Simulation summary

## Li3NpV2S6 (C2/m)
r2SCAN results
formation enthalpy: -1.55 eV per atom

## Au5As (P4/mmm)
r2SCAN results
As–As nearest-neighbor distance: 2.87 Å
Au–Au nearest-neighbor distance: 2.87 Å

## BaY2Si2O7F2 (P-1)
HSE06 results
computed E_g^dir: 6.93 eV
computed E_g (with SOC): 6.93 eV

## SrYb(OH)2Cl2 (P3m1)
HSE06 results
computed band gap: 2.24 eV

## RbGaSn2F8 (P-1)
HSE06 results
computed band gap: 4.39 eV

## Ag2TiF8 (P-3m1)
r2SCAN results
NN Ti–F separation: 1.87 Å
NN Ag–F separation: 2.07 Å

## Ga2Se5 (C2/m)
HSE06 results
computed E_g^dir: 2.24 eV
computed E_g (with SOC): 1.84 eV

## C24H16Cl4Cu2FeN8 (P-1)
HSE06 results
computed band gap: 3.06 eV

## AuCrGeS3 (Cmcm)
r2SCAN results
average QTAIM atomic volume of Au: 22.9 Å3
average QTAIM atomic volume of Cr: 9.9 Å3
average QTAIM atomic volume of Ge: 15.6 Å3
average QTAIM atomic volume of S: 22.2 Å3

## C12H10O2PbS2 (P21/c)
r²SCAN+rVV10 results
Bader partial charge averaged over Pb sites: 1.12 e
Bader partial charge averaged over H sites: 0.18 e
Bader partial charge averaged over C sites: 0.04 e
Bader partial charge averaged over O sites: -1.22 e
Bader partial charge averaged over S sites: -0.47 e

## Sr2CaLaPt (P4/mmm)
r2SCAN results
bare intraband plasma frequency ħω_p: 2.64 eV
smallest principal Drude plasma energy ħω_p: 2.45 eV
lowest plasmon energy: 10.05 eV
plasmonic FOM (−Re ε/Im ε) at 633 nm: 0.94
total solar absorptance of an opaque surface: 41 %
light transmittance τ_v of a 10 nm layer: 50 %

## Sr2MgAu (Amm2)
r2SCAN results
ε″ (interband, 3 eV): 2.5
ε″ (interband, 5 eV): 3.5